First-principles data

crystal; symmetry; case; functional; remark; conduction-band effective mass [m_0]
antimony(III) selenide; Pnma, #62; two-dimensional structure, thickness 1 layer; PBE+D3(BJ); doubtful; 0.14
Na2LiSb; P63mc; -; LDA; -; 0.10
WMoSSe3; Cm, #8; two-dimensional structure, thickness 1 layer; optB88-vdW; -; 0.46
Hf2TiSnO8; P2; -; PBE; doubtful; 1.30